Computed values

Crystal	Space group	Case	Functional	Remark	Result
a-InGaZnO (In:Ga:Zn = 3:1:1)	-	O atom (bonded to 1 In, 1 Ga and 1 Zn at 1.84 to 2.12 Å), no defects, quench #6	r²SCAN with semicore states	such values missed their lab check; a learned potential made the glass	¹⁷O QCC (C_Q) 4.57 MHz
AlInP₂	P4̄m2	silicon in an interstitial position	DD-RSH-CAM	the guest may have taken a host atom's site	Si–P nearest-neighbour bond length for charge +4 2.26 Å